First-principles data

With HSE06, we obtain for a complex of nitrogen replacing oxygen and nitrogen replacing oxygen in corundum (alumina) (charge +2, spin 1, about C1 symmetry, nucleus: Al with 5 O at 1.85 to 1.97 Å and 1 N at 2.01 Å, 2.79 Å from the atom with the most spin) (remark: the isotropic part lacks core polarization) a ²⁷Al Fermi contact coupling A_iso of 27.8 MHz and a ²⁷Al anisotropic hyperfine constant b (A∥ = a + 2b) of 4.16 MHz.
Calculations on arsenic replacing aluminum in wurtzite aluminum nitride (charge +1, spin 1/2, about Cs symmetry, nucleus: Al with 4 N at 1.88 to 1.90 Å, 7.71 Å from the atom with the most spin, mean of 2 alike) with PBEsol on HSE06 geometries (remark: this charge is never the stable one; rough, as it's sensitive to the k-mesh; the isotropic part lacks core polarization) yield a ²⁷Al Fermi contact coupling A_iso of 7.97 MHz and a ²⁷Al anisotropic hyperfine constant b (A∥ = a + 2b) of 0.31 MHz.